Computed values

Q: What does HSE06+MBD-FI (on r2SCAN+rVV10's structures) give for TlO(OH) (R3m) (scheme: MBD-FI, parts: layers)?
A: The exfoliation energy at the HSE06+MBD-FI level is 56.5 meV Å⁻².

Task: estimate the HSE06+MBD-FI (on r2SCAN+rVV10's structures) result for Zr(CO<sub>3</sub>)(OH)<sub>2</sub> (P2<sub>1</sub>) (scheme: MBD-FI, parts: layers).
Answer: exfoliation energy at the HSE06+MBD-FI level 87.8 meV Å⁻²

Task: estimate the HSE06+MBD-FI (on r2SCAN+U+rVV10's structures) result for Fe<sub>9</sub>Si<sub>13</sub>O<sub>29</sub>(OH)<sub>9</sub>N (P1) (scheme: MBD-FI, parts: layers).
Answer: exfoliation energy at the HSE06+MBD-FI level 5.6 meV Å⁻²

Task: estimate the HSE06+MBD-FI (on r2SCAN+U+rVV10's structures) result for Mn(AsF6)2 (P21) (scheme: MBD-FI, parts: layers).
Answer: exfoliation energy at the HSE06+MBD-FI level 6.6 meV Å⁻²

Q: What does HSE06+MBD-FI give for BiO(NO<sub>3</sub>) (Pcca) (scheme: MBD-FI, parts: layers)?
A: The exfoliation energy at the HSE06+MBD-FI level is 9.1 meV Å⁻².

Q: What does HSE06+MBD-FI (on r2SCAN+D4's structures, with its gain from restacking) give for ZrBi<sub>3</sub> (P2<sub>1</sub>/m) (scheme: MBD-FI, parts: layers)?
A: The exfoliation energy at the HSE06+MBD-FI level is 30.8 meV Å⁻².

Task: estimate the HSE06+MBD-FI (on r2SCAN+rVV10's structures) result for Al<sub>4</sub>Cr<sub>5</sub>Se<sub>12</sub> (P2/m) (scheme: MBD-FI, parts: layers).
Answer: exfoliation energy at the HSE06+MBD-FI level 11.2 meV Å⁻²

Q: What does HSE06+MBD-FI (on r2SCAN+rVV10's structures) give for As2Te3 (P-31c) (scheme: MBD-FI, parts: layers)?
A: The exfoliation energy at the HSE06+MBD-FI level is 13.1 meV Å⁻².

Task: estimate the HSE06+MBD-FI (on r2SCAN+rVV10's structures) result for BaCrP (P4/nmm) (scheme: MBD-FI, parts: layers).
Answer: exfoliation energy at the HSE06+MBD-FI level 50.5 meV Å⁻²

Q: What does HSE06+MBD-FI (on r2SCAN+D4's structures) give for Hg2OCl2 (P-1) (scheme: MBD-FI, parts: layers)?
A: The exfoliation energy at the HSE06+MBD-FI level is 13.1 meV Å⁻².

Task: estimate the HSE06+MBD-FI (on r2SCAN+D4's structures) result for GeSeS (C2/c) (scheme: MBD-FI, parts: layers).
Answer: exfoliation energy at the HSE06+MBD-FI level 11.3 meV Å⁻²

Q: What does HSE06+MBD-FI (on r2SCAN+rVV10's structures) give for CdSnO<sub>2</sub>(OH)<sub>2</sub> (C2/m) (scheme: MBD-FI, parts: layers)?
A: The exfoliation energy at the HSE06+MBD-FI level is 59.8 meV Å⁻².

Q: What does HSE06+MBD-FI (on r2SCAN+U+rVV10's structures) give for Mn3(SeO3)4 (P-1) (scheme: MBD-FI, parts: layers)?
A: The exfoliation energy at the HSE06+MBD-FI level is 15.5 meV Å⁻².

Q: What does HSE06+MBD-FI (on r2SCAN+U+rVV10's structures) give for Mn13V2O30 (R-3) (scheme: MBD-FI, parts: layers)?
A: The exfoliation energy at the HSE06+MBD-FI level is 8.5 meV Å⁻².

Task: estimate the HSE06+MBD-FI (on r2SCAN+rVV10's structures) result for NaOH·H<sub>2</sub>O (Pbca) (scheme: MBD-FI, parts: layers).
Answer: exfoliation energy at the HSE06+MBD-FI level 22.1 meV Å⁻²

Task: estimate the HSE06+MBD-FI (on r2SCAN+rVV10's structures) result for Sn<sub>2</sub>O<sub>3</sub> (R-3) (scheme: MBD-FI, parts: layers).
Answer: exfoliation energy at the HSE06+MBD-FI level 13.4 meV Å⁻²